{"formula": "TiSe", "sg": "P63/mmc", "case": "+1% uniaxial strain along [0001]", "xc": "rMS-RPBEl", "DOS within ~0.2 eV of EF [states/eV per atom]": 0.513, "mean Fermi speed [10⁵ m/s]": 2.522, "E_strained − E_unstrained [meV/atom]": 0.975, "longitudinal stress in uniaxial tension (+) or compression (−) [GPa]": 1.860}
{"formula": "L12 TiCo3", "case": "-2.4% (110) biaxial strain", "xc": "LAK", "remark": "doubtful", "DOS within ~0.2 eV of EF [states/eV per atom]": 0.697, "mean Fermi speed [10⁵ m/s]": 3.001, "spin polarisation of the electronic states near the Fermi level [%]": -91.18, "largest local magnetic moment (spin contribution) [μ_B]": 1.444}
{"formula": "InGa4P2Bi3", "sg": "I-4m2", "xc": "r²SCAN", "DOS within ~0.2 eV of EF [states/eV per atom]": 0.048}
{"formula": "hexagonal niobium digermanide", "sg": "No. 180", "xc": "vdW-DF3-opt1", "remark": "doubtful: the average over energy may be far from the value at the Fermi level itself, and can even change the other way", "DOS within ~0.2 eV of EF [states/eV per atom]": 0.416}
{"formula": "tetragonal intermetallic LaScIn", "sg": "No. 129", "xc": "vdW-DF-cx", "DOS within ~0.2 eV of EF [states/eV per atom]": 1.599}
{"formula": "orthorhombic intermetallic Ti2NbAl2", "sg": "No. 38", "case": "constrained to the Ti2VAl2 lattice", "xc": "GGA-PBEsol", "DOS within ~0.2 eV of EF [states/eV per atom]": 0.832, "isotropically averaged Drude plasma energy [eV]": 3.202, "direction-averaged ρλ [10⁻¹⁶ Ω m²]": 14.43}
{"formula": "rhombohedral Ge5 Si1 Sn2", "sg": "No. 160", "xc": "GGA-PBEsol", "DOS within ~0.2 eV of EF [states/eV per atom]": 0.163}
{"formula": "CoAgSn4", "sg": "P4/mmm", "xc": "HSEsol", "DOS within ~0.2 eV of EF [states/eV per atom]": 0.479}